magnesium titanium molybdenum oxide (MgTiMoO6) [P42nm, No. 102]; r2SCAN; electron density of states mass 4.4 m_e; effective density of conduction states at 300 K 2.3e+20 per cm³; distance to the next conduction band 0.37 eV; hole mass 2.1 m_e; hole density of states mass 2.2 m_e; effective density of valence states at 300 K 8.3e+19 per cm³
LiTlCo2F8 [Cmmm]; r2SCAN+U; electron density of states mass 0.74 m_e; effective density of conduction states at 300 K 1.6e+19 per cm³; distance to the next conduction band of its spin 0.95 eV; hole mass 44 m_e; hole density of states mass 16 m_e; effective density of valence states at 300 K 1.6e+21 per cm³
BiPdTeO6 [P-31c, No. 163]; r2SCAN; electron density of states mass 0.96 m_e; effective density of conduction states at 300 K 2.3e+19 per cm³; distance to the next conduction band of its spin 0.50 eV; hole mass 5.9 m_e; hole density of states mass 5.9 m_e; effective density of valence states at 300 K 3.6e+20 per cm³
Fr2HgCl4 [I4/mmm]; r2SCAN+rVV10; electron density of states mass 0.60 m_e; effective density of conduction states at 300 K 1.2e+19 per cm³; distance to the next conduction band 2.88 eV; hole mass 0.60 m_e; hole density of states mass 1.6 m_e; effective density of valence states at 300 K 4.9e+19 per cm³
calcium cerium zirconium phosphide (Ca3Ce2ZrP6) [C2/m, No. 12]; r2SCAN; electron density of states mass 2.3 m_e; effective density of conduction states at 300 K 8.8e+19 per cm³; distance to the next conduction band 0.01 eV; hole mass 0.94 m_e; hole density of states mass 1.5 m_e; effective density of valence states at 300 K 4.6e+19 per cm³
Mg2CoNb2O8 [C2/c]; r2SCAN+U; electron density of states mass 5.6 m_e; effective density of conduction states at 300 K 3.3e+20 per cm³; distance to the next conduction band of its spin 0.00 eV; distance to the conduction bottom of the other spin 0.25 eV; hole mass 7.3 m_e; hole density of states mass 4.2 m_e
cesium cobalt scandium chloride (CsCo2ScCl8) [C2/m, No. 12]; r2SCAN+U+rVV10; electron density of states mass 12 m_e; effective density of conduction states at 300 K 1e+21 per cm³; distance to the next conduction band of its spin 0.05 eV; hole mass 9.9 m_e; hole density of states mass 12 m_e; effective density of valence states at 300 K 1e+21 per cm³
cesium potassium tin chloride (Cs2KSn2Cl7) [I4/mmm, No. 139]; r2SCAN+rVV10; electron density of states mass 0.93 m_e; effective density of conduction states at 300 K 2.3e+19 per cm³; distance to the next conduction band 0.00 eV; hole mass 0.25 m_e; hole density of states mass 0.62 m_e; effective density of valence states at 300 K 1.2e+19 per cm³
cadmium gallium bromide (CdGaBr5) [C2/c, No. 15]; r2SCAN+rVV10; electron density of states mass 0.33 m_e; effective density of conduction states at 300 K 4.8e+18 per cm³; distance to the next conduction band 1.35 eV; hole mass 3.8 m_e; hole density of states mass 4.6 m_e; effective density of valence states at 300 K 2.5e+20 per cm³
FeTaO4 (iron(III) tantalate) [Cmm2, No. 35]; r2SCAN+U; electron density of states mass 4.4 m_e; effective density of conduction states at 300 K 2.3e+20 per cm³; distance to the next conduction band of its spin 0.02 eV; distance to the conduction bottom of the other spin 0.29 eV; hole mass 1.5 m_e; hole density of states mass 3.3 m_e
strontium tin fluoride (SrSnF4) [P4/nmm, No. 129]; r2SCAN+rVV10; electron density of states mass 2.2 m_e; effective density of conduction states at 300 K 7.9e+19 per cm³; distance to the next conduction band 0.00 eV; hole mass 2.9 m_e; hole density of states mass 8.8 m_e; effective density of valence states at 300 K 6.5e+20 per cm³
Cr2(PO4)I [P21/c, No. 14]; r2SCAN+U; electron density of states mass 9.2 m_e; effective density of conduction states at 300 K 7e+20 per cm³; distance to the next conduction band of its spin 0.00 eV; hole mass 19 m_e; hole density of states mass 11 m_e; effective density of valence states at 300 K 9.2e+20 per cm³
copper gold chloride (CuAuCl4) [C2/c, No. 15]; r2SCAN+rVV10; electron density of states mass 6.3 m_e; effective density of conduction states at 300 K 4e+20 per cm³; distance to the next conduction band 0.00 eV; hole mass 4.4 m_e; hole density of states mass 6.7 m_e; effective density of valence states at 300 K 4.4e+20 per cm³
silver ruthenium fluoride (Ag6RuF12) [R-3, No. 148]; r2SCAN; electron density of states mass 20 m_e; effective density of conduction states at 300 K 2.2e+21 per cm³; distance to the next conduction band of its spin 0.17 eV; hole mass 23 m_e; hole density of states mass 23 m_e; effective density of valence states at 300 K 2.7e+21 per cm³
manganese titanium oxide (Mn3TiO6) [P1, No. 1]; r2SCAN+U; electron density of states mass 2.8 m_e; effective density of conduction states at 300 K 1.2e+20 per cm³; distance to the next conduction band of its spin 0.21 eV; distance to the conduction bottom of the other spin 1.62 eV; hole mass 4.0 m_e; hole density of states mass 3.6 m_e
TlBi2O4Cl [P4/mmm, No. 123]; r2SCAN; electron density of states mass 0.32 m_e; effective density of conduction states at 300 K 4.5e+18 per cm³; distance to the next conduction band 0.73 eV; hole mass 1.0 m_e; hole density of states mass 2.6 m_e; effective density of valence states at 300 K 1e+20 per cm³
potassium copper oxide (K3Cu2O4) [Cmcm, No. 63]; r2SCAN; electron density of states mass 5.2 m_e; effective density of conduction states at 300 K 3e+20 per cm³; distance to the next conduction band of its spin 0.06 eV; hole mass 14 m_e; hole density of states mass 19 m_e; effective density of valence states at 300 K 2.2e+21 per cm³
Cm2BrCl5 [Pm, No. 6]; r2SCAN+rVV10; electron density of states mass 30 m_e; effective density of conduction states at 300 K 4.2e+21 per cm³; distance to the next conduction band of its spin 0.00 eV; hole mass 4.5 m_e; hole density of states mass 7.7 m_e; effective density of valence states at 300 K 5.4e+20 per cm³
NaLiSnBr4 [Imma]; r2SCAN+rVV10; electron density of states mass 1.0 m_e; effective density of conduction states at 300 K 2.6e+19 per cm³; distance to the next conduction band 0.41 eV; hole mass 1.2 m_e; hole density of states mass 1.5 m_e; effective density of valence states at 300 K 4.6e+19 per cm³
PuBrF2 [Cmcm, No. 63]; r2SCAN; electron density of states mass 13 m_e; effective density of conduction states at 300 K 1.2e+21 per cm³; distance to the next conduction band of its spin 0.00 eV; distance to the conduction bottom of the other spin 1.65 eV; hole mass 30 m_e; hole density of states mass 15 m_e
Sr2CrPuO6 [P-1]; r2SCAN+U; electron density of states mass 12 m_e; effective density of conduction states at 300 K 1e+21 per cm³; distance to the next conduction band of its spin 0.30 eV; hole mass 7.8 m_e; hole density of states mass 10 m_e; effective density of valence states at 300 K 7.9e+20 per cm³
cesium vanadium sulfide (Cs4VS4) [P42/nmc, No. 137]; r2SCAN+rVV10; electron density of states mass 3.7 m_e; effective density of conduction states at 300 K 1.8e+20 per cm³; distance to the next conduction band of its spin 0.00 eV; distance to the conduction bottom of the other spin 0.75 eV; hole mass 4.7 m_e; hole density of states mass 2.5 m_e
Y2V3O9 [P21]; r2SCAN+U; electron density of states mass 7.0 m_e; effective density of conduction states at 300 K 4.7e+20 per cm³; distance to the next conduction band of its spin 0.00 eV; distance to the conduction bottom of the other spin 0.54 eV; hole mass 17 m_e; hole density of states mass 11 m_e
Ba4PdTaO8 [Cmmm]; r2SCAN; electron density of states mass 3.4 m_e; effective density of conduction states at 300 K 1.6e+20 per cm³; distance to the next conduction band of its spin 0.52 eV; hole mass 0.95 m_e; hole density of states mass 4.0 m_e; effective density of valence states at 300 K 2e+20 per cm³
potassium plutonium molybdenum oxide (KPuMo2O8) [P-3m1, No. 164]; r2SCAN; electron density of states mass 7.6 m_e; effective density of conduction states at 300 K 5.3e+20 per cm³; distance to the next conduction band of its spin 0.00 eV; distance to the conduction bottom of the other spin 0.41 eV; hole density of states mass 27 m_e; effective density of valence states at 300 K 3.5e+21 per cm³
BaMnGeS4 [Fdd2, No. 43]; r2SCAN+rVV10; electron density of states mass 1.5 m_e; effective density of conduction states at 300 K 4.8e+19 per cm³; distance to the next conduction band of its spin 0.15 eV; hole mass 11 m_e; hole density of states mass 7.0 m_e; effective density of valence states at 300 K 4.7e+20 per cm³
LiNpSeS [R3m, No. 160]; r2SCAN; electron density of states mass 0.50 m_e; effective density of conduction states at 300 K 8.9e+18 per cm³; distance to the next conduction band of its spin 0.67 eV; distance to the conduction bottom of the other spin 0.61 eV; hole mass 0.89 m_e; hole density of states mass 1.9 m_e
Cs2Al2O(PO4)2 [P-1, No. 2]; r2SCAN; electron density of states mass 0.46 m_e; effective density of conduction states at 300 K 7.9e+18 per cm³; distance to the next conduction band 1.88 eV; hole mass 12 m_e; hole density of states mass 11 m_e; effective density of valence states at 300 K 8.6e+20 per cm³
Al2O3 [Pna21]; r2SCAN; electron density of states mass 0.39 m_e; effective density of conduction states at 300 K 6.2e+18 per cm³; distance to the next conduction band 1.90 eV; hole mass 8.7 m_e; hole density of states mass 9.9 m_e; effective density of valence states at 300 K 7.8e+20 per cm³
strontium nickel cobalt fluoride (SrNiCo2F8) [P2/m, No. 10]; r2SCAN+U; electron density of states mass 22 m_e; effective density of conduction states at 300 K 2.6e+21 per cm³; distance to the next conduction band of its spin 0.00 eV; hole mass 46 m_e; hole density of states mass 20 m_e; effective density of valence states at 300 K 2.3e+21 per cm³
K6AgF12 [R-3]; r2SCAN; electron density of states mass 5.9 m_e; effective density of conduction states at 300 K 3.6e+20 per cm³; distance to the next conduction band of its spin 0.01 eV; distance to the conduction bottom of the other spin 1.08 eV; hole mass 30 m_e; hole density of states mass 16 m_e
magnesium indium chromium sulfide (Mg2InCr3S8) [R-3m, No. 166]; r2SCAN; electron density of states mass 3.8 m_e; effective density of conduction states at 300 K 1.9e+20 per cm³; distance to the next conduction band of its spin 0.04 eV; hole mass 1.9 m_e; hole density of states mass 3.5 m_e; effective density of valence states at 300 K 1.6e+20 per cm³